DFT results

With r2SCAN+rVV10, we obtain for Y₂AgAu₃In₂ [P-4m2] (remark: doubtful: it includes the strain energy of another functional's geometry) an energy of mixing ΔE_mix (reference states: YAg₂In and YAu₂In, both in space group Fm-3m) of -6.607 meV atom⁻¹.